Calculated properties

DFT (r2SCAN) gives FeMn3La2Si4 (P-4m2, tetragonal) a ΔHf of -0.59 eV/atom.